Within r2SCAN+rVV10, the reaction [C6H6N]* + Hf(MeCp)2Me2 → Me* + [C6H6N]Hf(MeCp)2Me (Hf(MeCp)2Me2 = dimethylbis(methylcyclopentadienyl)hafnium) at a full inhibitor layer of aniline (bound by aniline + OH* → C6H6N* + H2O; 4.2 per nm²), less one molecule per cell, on amorphous HfO2 with 6.7 OH per nm² (1.19 nm² cell) (remark: not checked against measurements; from a constrained structure, not a true saddle; one patch of a glass that a learned potential made) is found to have an energy of the transition state with respect to the separated reactants of 1.00 eV and a reaction barrier from the adsorbed state of 1.84 eV.

Within LAK on r2SCAN geometries, an In atom (bonded to 5 O; to 6 O without the defect; 3.56 Å from the defect) at an O vacancy holding two H (charge 0; as two H on metals; the missing O was bonded to 4 Ga; nearest metals Ga at 1.6 Å, Ga at 2.1 Å, Ga at 2.3 Å, Ga at 2.3 Å and Ga at 3.2 Å) in amorphous InGaO_x (In/Ga = 1/2) (remark: such values missed their lab check, which had only other elements; a learned potential made the glass) is found to have a C_Q(¹¹⁵In) of 200 MHz.

gaseous RuCl(CO)3 (name: tricarbonylchlororuthenium) was studied in ωB97X-D3(BJ), where its Hirshfeld charge on Ru equals 0.32 e, its Hirshfeld charge on Cl equals -0.35 e, its min. signed Hirshfeld charge on one CO ligand equals -0.07 e, its most positive Hirshfeld charge on a single CO ligand equals 0.05 e, its unpaired spin population on ruthenium from Hirshfeld analysis equals 0.98 and its unpaired spin population on chlorine from Hirshfeld analysis equals 0.00.

Within HSE06 on r2SCAN geometries, an In atom (bonded to 5 O at 2.07 to 2.32 Å) in a-InGaZnO4 obtained at a quenching rate of 270 K ps⁻¹ (quenched structure 6, no defects) (remark: such values missed their lab check, which had only other elements; a learned potential made the glass) is found to have a C_Q(¹¹⁵In) of -297 MHz.

vacancy-compensated Nd-doped Pca2₁ HfO2, Nd on 18.8% of cation sites and vacancies on 4.69% of O sites (stress-free, Hf26Nd6O61 SQS supercell, one configuration) was studied in HSE06 on r2SCAN+rVV10 geometries (remark: not checked against measurements; the polar phase is strongly distorted; 4f levels left out), where its theoretical energy band gap (counting any defect levels) equals 5.2 eV.

Within r2SCAN on rescaled PBEsol geometries, an unsupported nanowire of diameter 0.58 nm with its axis along [111], made of platinum (Fm-3m, no. 225) (12-atom repeat unit) (remark: its moments gain little, and may vanish with more k-points) is found to have a largest atomic moment, m_max of 0.70 μ_B, a min. on-site moment μ_min (negative if antiparallel to μ_max) of 0.62 μ_B and a summed site magnetic moments Σm_i per 12-atom cell of 8.10 μ_B.

atomic Cl adsorbed on the clean InAs(110) surface (areal density of adsorbates: 0.64 nm⁻²) was studied in HSE06-D3//r2SCAN+rVV10 (remark: the same calculation in r2SCAN+rVV10 missed its lab check; the program warned about an electronic state; a self-trapped state could be lower; the gap nearly closes, so it's sensitive to the cell and method), where its E_slab+ads − E_slab − E_ads,free equals -2.25 eV and its ΔE_ads relative to ½ Cl2(g) equals -0.93 eV.

The reaction O-H* + Si2Cl6 → O-SiCl3* + SiHCl3 on amorphous SiO2 with 4.1 OH per nm² (1.45 nm² cell, gas at 10 Pa) was studied in transition-state theory on ωB97M-V//r2SCAN+rVV10 (remark: r2SCAN+rVV10 missed its lab check on sticking probabilities; a lower path may exist; one patch of a glass that a learned potential made; the slab has a lower form; with estimated vibrations), where its log10(r_net / s⁻¹) per site at 150 °C, competing reactions neglected equals -13.6, its log10(r_net / s⁻¹) per site at 250 °C, competing reactions neglected equals -11.3, its log10(r_net / s⁻¹) per site at 350 °C, competing reactions neglected equals -9.8 and its log10(r_net / s⁻¹) per site at 450 °C, competing reactions neglected equals -8.6.

The reaction Si-C + H2O → Si-OH + H-C of one molecule with one Si-C bond in amorphous SiBCN with 8% H (modelled as Si28B24N54C8H10) (at one 1.82 Å bond picked for a low transition state, with the attacked Si bonded to 3 N and 1 C, and the leaving C to 1 B and 2 Si at angles of 106° and 133° to the bond, with the molecule beside it, before it reacts) was studied in r2SCAN+rVV10 (remark: the glass is a bond-switching model; other bonds change too), where its atoms-in-molecules (AIM) charge on the Si undergoing attack equals 3.04 e, its leaving C Bader charge equals -2.58 e, its atoms-in-molecules (AIM) net charge of the molecule's oxygen equals -1.28 e and its Bader charge on the transferred H atom equals 0.62 e.

Within r2SCAN+rVV10, pseudomorphic Ru on Mg(0001) (remark: this method missed its lab check on wetting) is found to have a ΔEf (ML 1) per atom vs. unstrained bulk metal, negative for wetting of 2.16 eV, an energy change per atom on transferring metal from its unstrained bulk to monolayer 2 of 0.47 eV, an energy change per atom on transferring metal from its unstrained bulk to monolayer 3 of 0.94 eV, a Δγ = (EML/sub − E_sub − N E_bulk)/A of 3.97 J m⁻², a −E_ads per atom for the first monolayer, relative to free atoms (positive = bound) of 4.51 eV and an energy per atom for the first ML to go subsurface, under the outermost substrate layer of -1.31 eV.

Within transition-state theory on r2SCAN+rVV10 (no better than guessing on published processes), the initial uptake of bis(tert-butylimido)bis(dimethylamido)molybdenum after the inhibitor acetic acid (100 Pa; a full layer wherever it stays) on bare W(110) surface versus an amorphous Si3N4 surface with 4.3 NH2 per nm² and 4.3 NH per nm² (partial pressure of the precursor: 10 Pa) (remark: this method missed its lab check on sticking probabilities; first steps on ideal surfaces, not a film's selectivity; one patch of a glass that a learned potential made; the slab has a lower form; this approach missed its lab check on selectivity; uptake on Si3N4 is rough; uptake on W(110) is rough) is found to have a log10(R_W(110)/R_Si3N4) for uptake at 150 °C of -64.5, a log10(R_W(110)/R_Si3N4) for uptake at 250 °C of -52.4 and a log10(R_W(110)/R_Si3N4) for uptake at 350 °C of -44.2.

Within HSE06-D3(BJ)//r2SCAN+rVV10 with a CCSD(T) cluster correction, the etch step (*C)3SiH + NF2(g) → (*C)3Si• + NHF2(g) (NF2• taking H) on 4H-SiC(0001), with one H on each top Si atom (0.98 nm² cell) (remark: not checked against measurements; on the hexagonally stacked one of this polytype's two terraces) is found to have an adsorption energy E_ads before reaction (negative = exothermic) of -0.09 eV, an energy of reaction for infinitely separated reactants and products of 0.70 eV, an energy of reaction from infinitely separated reactants to surface-bound products prior to desorption of 0.54 eV and a desorption energy of the gas-phase product of 0.16 eV.

gaseous ZrCl(NH2)2 (name: diamidochlorozirconium) was studied in r2SCAN-D4//ωB97X-D3(BJ) (remark: not checked against measurements), where its IP_vert equals 6.50 eV, its adiabatic ionization potential equals 6.41 eV, its vertical EA equals 0.18 eV, its adiabatic electron affinity (EA_a) equals 0.30 eV and its anion VDE equals 0.43 eV.

An In atom (neighbours O at 2.07, 2.09, 2.11, 2.13 and 2.36 Å; nearest metal In at 3.26 Å; 1.96 Å from the defect) at an O vacancy holding one H (charge 0; as H on metal; the missing O was bonded to 4 In; nearest metals In at 1.9 Å, In at 2.0 Å, In at 2.4 Å, In at 3.8 Å and In at 3.8 Å) in amorphous InGaO_x (In/Ga = 3/1) was studied in r2SCAN (remark: a learned potential made the glass; it may ionize in a larger cell; this form is never the stable one in HSE06), where its integrated s spin density within the atom's PAW sphere equals 0.015 electrons, its p contribution to the atom's net spin in its projector augmented-wave (PAW) sphere equals 0.012 electrons and its d-projected spin population within the atomic PAW sphere equals 0.006 electrons.

Within LC-ωPBE-D3(BJ)/SMD//B3LYP-D4, HF-induced Si–C bond scission in Si(CH3)2(OH)–CH3 (low-k OSG cluster model) in water (dissociative mechanism, 3 additional explicit waters, etchant concentration 1 mol/L) (remark: this method missed its lab check) is found to have a free energy of the pre-reaction complex with respect to the isolated reactants at 25 °C of 21.0 kJ mol⁻¹, a Gibbs energy of the first transition state relative to the separated reactants (Si-C breaks and H transfer, 25 °C) of 157.1 kJ/mol, a Gibbs energy of the reaction intermediate referenced to the infinitely separated reactants (after bond scission, with no group in its place, 25 °C) of 122.0 kJ mol⁻¹, a ΔG of TS2 vs. separated reactants (Si–F formation, 25 °C) of 147.5 kJ mol⁻¹ and a relative Gibbs energy of the post-reaction complex (25 °C, separated reactants as zero) of -94.1 kJ mol⁻¹.

the gas-phase dissociative ionization e⁻ + GaCl3(PMe3) → GaCl2(PMe3) + Cl⁺ + 2 e⁻ was studied in B2GP-PLYP-D3(BJ)//ωB97X-D3(BJ) (remark: not checked against measurements), where its thermodynamic threshold energy at 0 K equals 17.39 eV.

Within HSE06, indium-doped wurtzite ZnO (12.5% of the cation sites) with 6.25% compensating cation vacancies (fully relaxed, single Zn39In6O48 SQS, single domain) (remark: the same calculation in r2SCAN+rVV10 missed its lab check) is found to have a piezoelectric strain coefficient d33 of 14.6 pm/V, a piezoelectric strain coefficient d31 of -5.8 pm/V, a piezoelectric strain coefficient d15 of -8.5 pm/V and an effective thin-film piezoelectric constant d33,f, clamped in plane, along c of 8.46 pm/V.

Within ωB97M-V//PBE0-D3(BJ), the gas-phase reaction Pt(CH3)2(CO)2 → Pt(CH3)(CO)2 + CH3 (remark: not checked against measurements) is found to have a ΔrH(298 K) of 273.7 kJ mol⁻¹.

CH2C(O)O adsorbed on Ir(211) was studied in rev-vdW-DF2, where its nearest-neighbour C_ads–Ir_surf distance equals 2.21 Å, its nearest-neighbour O_ads–Ir_surf distance equals 2.07 Å, its d_C–H of the adsorbed species equals 1.10 Å, its C-C bond length of the adsorbed species equals 1.48 Å and its d_C–O of the adsorbed species equals 1.29 Å.

gaseous RuClBr2 (name: dibromochlororuthenium) was studied in binary-encounter-Bethe (BEB) theory on Hartree-Fock orbitals with an ωB97M-V threshold (remark: not checked against measurements; Hartree-Fock's electronic state may differ from DFT's), where its total ionisation cross section σ_ion for 10 eV electrons equals 0.0319 Å², its total ionisation cross section σ_ion for 12 eV electrons equals 0.340 Å², its total ionisation cross section σ_ion for 15 eV electrons equals 2.25 Å², its total ionisation cross section σ_ion for 20 eV electrons equals 5.91 Å², its total ionisation cross section σ_ion for 30 eV electrons equals 10.5 Å² and its total ionisation cross section σ_ion for 50 eV electrons equals 14.0 Å².

Sc,Nb:HfO2, orthorhombic Pbcn, 12.5% Sc + 12.5% Nb on cation sites (stress-free, Hf24Sc4Nb4O64 SQS supercell, one configuration) was studied in r2SCAN+rVV10, where its ECN(Sc) equals 5.8, its mean bond length at Sc sites equals 2.104 Å, its ECN(Hf) equals 5.8, its mean bond length at Hf sites equals 2.077 Å, its ECN(Nb) equals 5.6 and its mean bond length at Nb sites equals 1.979 Å.

Within LDA, tetragonal (P42/nmc) HfO2:Fe with Fe at a cation-site fraction of 12.5% and compensating V_O at an O-site fraction of 3.12% (stress-free, Hf28Fe4O62 SQS supercell, one configuration) (remark: the same calculation in r2SCAN+rVV10 missed its lab check; the tetragonal cell is distorted, and is tetragonal only on average) is found to have a relative energy (polar Pca2_1 phase = 0) of -26.7 meV per formula unit.

A free-standing (111) slab, 1.1 nm thick, of rhodium (Fm-3m, no. 225) (slab of 5 atomic layers, ordered N adlayer (8 atoms/nm²) on the top surface, 300 K, transport along [1-21]) was studied in RPBE on rescaled r2SCAN geometries (remark: not checked against measurements; functionals differ widely on its moments), where its ballistic conductance per width G/W at -0.2 eV relative to the Fermi level equals 21.4 G₀/nm, its ballistic conductance per width G/W at -0.1 eV relative to the Fermi level equals 23.1 G₀/nm, its ballistic conductance per width G/W at +0.1 eV relative to the Fermi level equals 20.7 G₀/nm and its ballistic conductance per width G/W at +0.2 eV relative to the Fermi level equals 20.2 G₀/nm.

Within HSE06 on r2SCAN geometries, slip by 1/6[11-2] on the (111) plane in indium antimonide (F-43m, no. 216) (glide set, εzz = −3% with z normal to the slip plane, energies as enthalpies at the resulting constant σzz) (remark: not checked against measurements; the cell has little or no gap) is found to have an unstable stacking fault energy γ_usf with relaxation only normal to the slip plane of 1022 mJ/m² and a GSFE at full slip (normal relaxation only) of 39.4 mJ/m².